Calculated properties

DFT (r2SCAN) predicts that Pt₂Ir(10-10) (space group P-3m1, No. 164) (film thickness 7.2 Å) (remark: doubtful) has a density of electronic states g(E) within roughly 0.2 eV on either side of the Fermi level of 1.321 states/eV per atom.
DFT (r2SCAN) gives NiHfSi₃(100) (space group Cmmm, No. 65) (film thickness 7.7 Å) a density of electronic states g(E) within roughly 0.2 eV on either side of the Fermi level of 0.350 states/eV per atom.
DFT (r2SCAN) gives In₂Y₃Sr(110) (space group Pmc2₁, No. 26) (film thickness 4.7 Å) a density of electronic states g(E) within roughly 0.2 eV on either side of the Fermi level of 1.050 states/eV per atom.
hybrid DFT (HSE06) gives a (001) thin film of ZrSc₂N₃ (approximately 10 Å thick, {110} in cubic notation, with indium replacing the outermost scandium) a density of electronic states g(E) within roughly 0.2 eV on either side of the Fermi level of 0.166 states/eV per atom.
r²SCAN+rVV10 gives Pt₄CoV₅ (space group P4/mmm, No. 123) a density of electronic states g(E) within roughly 0.2 eV on either side of the Fermi level of 0.755 states/eV per atom.
DFT (LDA) gives PtRu(11-20) (space group R-3m, No. 166) (film thickness 4.1 Å) a density of electronic states g(E) within roughly 0.2 eV on either side of the Fermi level of 1.850 states/eV per atom.
r²SCAN+D4 gives the (11-20) surface of Ag2Cu2In (space group R-3m) (10.1 Å film) a density of electronic states g(E) within roughly 0.2 eV on either side of the Fermi level of 0.365 states/eV per atom.
HISS predicts that Ti₆C₂N(100) (space group P4₂/mnm, No. 136) (film thickness 7.4 Å) has a density of electronic states g(E) within roughly 0.2 eV on either side of the Fermi level of 0.436 states/eV per atom.
DFT (LDA) predicts that Ru₅Nb₂Ti₃(110) (space group P4/mmm, No. 123) (film thickness 6.5 Å) (remark: doubtful) has a density of electronic states g(E) within roughly 0.2 eV on either side of the Fermi level of 0.764 states/eV per atom.
vdW-DF gives In₂Sc₄O(001) (space group I4/mmm, No. 139) (film thickness 15.1 Å) a density of electronic states g(E) within roughly 0.2 eV on either side of the Fermi level of 0.583 states/eV per atom.
DFT (LDA) predicts that NiHf₂P(010) (space group P2₁/m, No. 11) (film thickness 5.3 Å) has a density of electronic states g(E) within roughly 0.2 eV on either side of the Fermi level of 1.048 states/eV per atom.
hybrid DFT (HSE06) predicts that Cd₃Zr(111) (space group Pm-3m, No. 221) (film thickness 15.0 Å) has a density of electronic states g(E) within roughly 0.2 eV on either side of the Fermi level of 0.595 states/eV per atom.
HLE17 gives CoVSrP₂ (space group I-4m2, No. 119) a density of electronic states g(E) within roughly 0.2 eV on either side of the Fermi level of 0.491 states/eV per atom, a spin polarization P close to the Fermi level of -32.12 % and a max. atomic spin moment ms of 1.897 μB.
BLYP gives GaIrGe₂(110) (space group Cmcm, No. 63) (film thickness 7.1 Å) a density of electronic states g(E) within roughly 0.2 eV on either side of the Fermi level of 0.398 states/eV per atom.
HSEsol gives a (100) film of Zr2Ge (about 8 Å thick, with Si for the outermost Ge) a density of electronic states g(E) within roughly 0.2 eV on either side of the Fermi level of 0.848 states/eV per atom.
MS0 predicts that CoFe₇ (space group I4/mmm, No. 139) has a density of electronic states g(E) within roughly 0.2 eV on either side of the Fermi level of 0.782 states/eV per atom, a spin polarization P close to the Fermi level of 1.99 % and a max. atomic spin moment ms of 2.582 μB.
DFT (r2SCAN) gives the (001) surface of Pt4In (space group Imma) (13.9 Å film) a density of electronic states g(E) within roughly 0.2 eV on either side of the Fermi level of 0.740 states/eV per atom.
DFT (PBEsol) gives the (110) surface of FePt2Au (space group P4/mmm) (5.9 Å film) a density of electronic states g(E) within roughly 0.2 eV on either side of the Fermi level of 0.862 states/eV per atom, a spin polarization P close to the Fermi level of -40.38 % and a max. atomic spin moment ms of 3.184 μB.
DFT (LDA) predicts that the (100) surface of YFeCrSi2 (space group I-4m2) (7.7 Å film) has a density of electronic states g(E) within roughly 0.2 eV on either side of the Fermi level of 0.943 states/eV per atom, a spin polarization P close to the Fermi level of -2.97 % and a max. atomic spin moment ms of 2.505 μB.
HISS predicts that Co₂La(11-20) (space group P6/mmm, No. 191) (film thickness 7.8 Å) (remark: doubtful: the cells may be in different spin or electronic states, so their differences needn't come from the stated change) has a density of electronic states g(E) within roughly 0.2 eV on either side of the Fermi level of 0.443 states/eV per atom, a spin polarization P close to the Fermi level of 12.85 % and a max. atomic spin moment ms of 1.943 μB.
r²SCAN+rVV10 predicts that AlB2-type Ga₂Ba(11-20) (film thickness 17.5 Å) has a density of electronic states g(E) within roughly 0.2 eV on either side of the Fermi level of 0.742 states/eV per atom.
DFT (r2SCAN) predicts that W₃Ta(010) (space group Immm, No. 71) (film thickness 4.5 Å) has a density of electronic states g(E) within roughly 0.2 eV on either side of the Fermi level of 1.122 states/eV per atom.
DFT (LDA) predicts that Pd₅PtGeSi₂(010) (space group Amm2, No. 38) (film thickness 11.2 Å) has a density of electronic states g(E) within roughly 0.2 eV on either side of the Fermi level of 0.266 states/eV per atom.
DFT (r2SCAN) gives the (110) surface of CaLa4Ag5 (space group P4/mmm) (10.5 Å film) a density of electronic states g(E) within roughly 0.2 eV on either side of the Fermi level of 0.911 states/eV per atom.
DFT (r2SCAN) gives In₂Ca₄O(110) (space group I4₁/amd, No. 141) (film thickness 8.6 Å) a density of electronic states g(E) within roughly 0.2 eV on either side of the Fermi level of 0.414 states/eV per atom.
hybrid DFT (HSE06) predicts that SnNb₂Hf(010) (space group P2₁/m, No. 11) (film thickness 3.6 Å) has a density of electronic states g(E) within roughly 0.2 eV on either side of the Fermi level of 0.784 states/eV per atom.
DFT (r2SCAN) gives the (110) surface of Ba2Mg3Pt2 (space group C2/m) (8.0 Å film) a density of electronic states g(E) within roughly 0.2 eV on either side of the Fermi level of 0.452 states/eV per atom.
DFT (r2SCAN) predicts that the (100) surface of SrTiIr (space group P4/nmm) (6.4 Å film) has a density of electronic states g(E) within roughly 0.2 eV on either side of the Fermi level of 1.126 states/eV per atom.
DFT (PBEsol) gives Cu₅Pt₄(100) (space group I4/mmm, No. 139) (film thickness 11.8 Å) a density of electronic states g(E) within roughly 0.2 eV on either side of the Fermi level of 0.742 states/eV per atom.
DFT (r2SCAN) gives GaCu₂Mn(110) (space group Fm-3m, No. 225) (film thickness 6.2 Å) a density of electronic states g(E) within roughly 0.2 eV on either side of the Fermi level of 0.351 states/eV per atom and a max. atomic spin moment ms of 4.070 μB.
MS-PBEl gives RhTiP(10-10) (space group P-62m, No. 189) (film thickness 21.5 Å) a density of electronic states g(E) within roughly 0.2 eV on either side of the Fermi level of 0.711 states/eV per atom.
hybrid DFT (HSE06) gives PbLa(001) (space group I4₁/amd, No. 141) (film thickness 5.5 Å) a density of electronic states g(E) within roughly 0.2 eV on either side of the Fermi level of 0.836 states/eV per atom.